{"compound": "AgBiPCl", "space_group": "Pm, No. 6", "system": "at 1.5 GPa", "method": "PET-OMat-S (machine-learned potential)", "volume [Å³ per atom]": 23.1}
{"compound": "Pb2CGe", "space_group": "P3m1, No. 156", "method": "DFT-PBE", "volume [Å³ per atom]": 26.4}
{"compound": "GaB5N6", "space_group": "P-62m", "system": "-2.4% biaxial strain in the (11-20) plane", "method": "GFN1-xTB (tight binding)", "remark": "doubtful: it relaxed to a cell whose proportions differ from the given one's by over 8%", "volume [Å³ per atom]": 10.2}
{"compound": "Cs2AgInI6", "space_group": "Fm-3m", "method": "DFT-PBEsol", "volume [Å³ per atom]": 40.1}